SnGeSiN₄ (space group Pm), Bi_Ge (site 1 of 2), 1 out of 4 / r2SCAN meta-GGA (remark: doubtful: it includes the strain energy of another functional's geometry) / ΔE_sub: 4.37 eV
ordered GaTe₀.₇₅Se₀.₂₅ (space group P3m1), S_Se, 1 out of 4 / PBEsol+D4+SOC (remark: doubtful: it includes the strain energy of another functional's geometry) / ΔE_sub: -0.18 eV